Simulation summary

LuMgRh4Sn2 (R-3m)
functional: DFT-r2SCAN
net magnetic moment: 0.10 μB per atom

hexagonal PbF2 (P6_3mc)
functional: r²SCANh
formation energy: -2.51 eV per atom
expt.: PbF2 (phase not stated): formation enthalpy -664 kJ/mol (298 K)

KCaSiB7 (Pmc21)
functional: DFT-r2SCAN
formation energy: -0.23 eV per atom

K2NiF4-type Ba2PbO4
functional: DFT-r2SCAN
density: 7.29 g/cm³
energy above competing phases: -23 meV/atom
cohesive energy: 4.82 eV/atom
expt.: density 7.34 g/cm³ (tetragonal)